{"compound": "reduced-density amorphous SiO2", "system": "one NO molecule, at one cell's lowest site, centred 3.17 Å from the nearest atom of the undisturbed glass, closest contact N to O 2.97 Å", "method": "r2SCAN on r2SCAN+rVV10 geometries", "remark": "not checked against measurements; the glass is a bond-switching model; the search can miss sites where the gas takes an electron or reacts", "insertion energy (from the gas phase, negative when bound) [eV]": -0.13}
{"compound": "pristine wurtzite ZnO(10-10)", "system": "F atom (bonded to 2 Zn of the surface) of reacted ClF3 (split into ClF2 (on O and Zn) and F (on Zn)), coverage 0.75 per nm²", "method": "r2SCAN ΔSCF on r2SCAN+rVV10 geometries", "remark": "not checked against measurements; other products may be lower", "F 1s BE shift from the 3-atom average of F bonded to Cl in gas-phase ClF3 [eV]": -4.30, "initial-state contribution to the F 1s XPS shift relative to F bonded to Cl in the isolated ClF3 molecule, averaged over 3 such atoms [eV]": -3.01, "final-state effect on the F 1s BE shift, referenced to F bonded to Cl in the gas-phase ClF3 molecule (average of 3 such atoms) [eV]": -1.29}
{"compound": "low-density a-InGaZnO4 (ρ = 5.24 g/cm³)", "system": "O atom (bonded to 3 In and 1 Zn; 2.74 Å from the defect) at an O vacancy with one H 2.5 Å away (charge -1; as H on metal; the missing O was bonded to 2 In and 2 Zn; the metals nearest to the vacant site are In at 1.7 Å, Zn at 1.8 Å, In at 2.1 Å, Zn at 2.3 Å and Ga at 3.4 Å)", "method": "DFT-r2SCAN", "remark": "such values missed their lab check; a learned potential made the glass; it may ionize in a larger cell; metals trap two of the electrons, and in HSE06 such forms are almost never as stable as charge +1", "¹⁷O quadrupolar coupling constant C_Q [MHz]": 1.87, "EFG tensor asymmetry": 0.83}
{"compound": "reaction NiCp(NO)(g) + HCHO(g) → Ni(s) + 5/2 C2H2(g) + CO(g) + H2(g) + NO(g)", "method": "optB88-vdW//rev-vdW-DF2", "remark": "this method missed its lab check, putting depositions too far uphill", "ZPE-uncorrected reaction energy (electronic energies only) [eV]": 6.41, "thermodynamic driving force as ΔG of reaction at 200 °C, each gas at 1 bar [eV]": 3.38, "thermodynamic driving force as ΔG of reaction at 300 °C, each gas at 1 bar [eV]": 2.84, "thermodynamic driving force as ΔG of reaction at 400 °C, each gas at 1 bar [eV]": 2.29}